PET-OMat-S (machine-learned potential) predicts that orthorhombic ordered Cd₀.₆Hg₀.₄Te (space group Imm2) has a bulk modulus of 33 GPa.

DFT (PBEsol) predicts that tetragonal intermetallic Y₅ScCu₄ (space group P4/mmm) has a bulk modulus of 67 GPa.

PET-MAD-S 1.6 (machine-learned potential) predicts that CaIrGa3 (space group I4mm) has a bulk modulus of 71 GPa.

MACE-MPA-0 (machine-learned potential) predicts that tetragonal intermetallic MgSc₂Mn (space group P4/mmm) has a bulk modulus of 38 GPa.